When orthorhombic Ti₂Rh₂Co₂ZnAl (space group Imma) is calculated with r²SCAN, the crystal density is 8.205 g/cc, the mean nearest-neighbour distance is 2.536 Å, the unit cell dimension a is 5.944 Å, the unit-cell edge length b is 11.77 Å and the unit-cell edge length c is 5.921 Å.
Experimentally, RuO4 (C2/c) has a density of 3.29 g/cm³ (monoclinic, 298 K). When RuO4 (space group C2/c) is calculated with r2SCAN+D3(BJ), the unit cell dimension a is 9.143 Å, the unit-cell edge length b is 4.307 Å, the unit-cell edge length c is 8.270 Å, the crystal density is 3.767 g/cc and the lattice angle β of the conventional cell is 116.7 °.